DFT results

formula & space group & method & result \\
\hline
Li4RhTiO6 & C2 & r2SCAN shifted to the HSE06 gap & nb(589 nm) 3.01; refractive index at 589 nm for light polarized along a 1.72; refractive index along c* at a wavelength of 589 nm 2.37 \\
Hg2CdSeS2 & Cmc21 & r2SCAN+rVV10 shifted to the HSE06 gap & refractive index at 589 nm for light polarized along a 2.73; nb(589 nm) 2.71; n (E ∥ c, λ = 589 nm) 2.74 \\